Computed values

compound, space group, theory, bulk modulus [GPa]
tetragonal Ba2SbBr, P4/mmm, MACE-MPA-0 (machine-learned potential), 25